r2SCAN-D4//ωB97X-D3(BJ) predicts that the gas-phase dissociative ionization e⁻ + GaMe2(OiPr) → GaMe2 + OiPr⁺ (rearranged) + 2 e⁻ (remark: not checked against measurements) has a thermochemical threshold energy at 0 K of 9.62 eV.
B2GP-PLYP-D3(BJ)//ωB97X-D3(BJ) gives the gas-phase dissociative electron attachment e⁻ + Mo(SiMe3)F5 → MoF5⁻ + SiMe3 (remark: not checked against measurements; the neutral has a lower form) a thermochemical threshold energy at 0 K of -1.70 eV.